DFT results

compound; space group; functional; electronic heat capacity coefficient γel (r2SCAN functional) [mJ/(mol K²)]
ZrNb5C5; C2/m; r2SCAN with the coupling to phonons; 12.29
Ti2Mo2In; I4/mmm; r2SCAN with the coupling to phonons; 11.47
CsHo2Te3; R3m; r2SCAN with the coupling to phonons; 5.29
PmPt2B2C; I4/mmm; r2SCAN with the coupling to phonons; 4.24
Ti3NbMo2C6; C2/m; r2SCAN with the coupling to phonons; 19.42
Mo5C2; C2/c, #15; r2SCAN with the coupling to phonons; 19.18
Mo5GeB2; I4/mcm, #140; r2SCAN with the coupling to phonons; 19.87
Ni2BeSi; Fm-3m, #225; r2SCAN with the coupling to phonons; 5.25